- CsAlC2S3O3 in P1: LDA (remark: doubtful: it includes the strain energy of another functional's geometry) energy of mixing from CsAlC2O6 and CsAlC2S6 in the R-3 structure 63.24 meV/atom